## CuAuClI (Pmm2, #25)
PET-OMat-S (machine-learned potential) results
formation energy: -0.19 eV per atom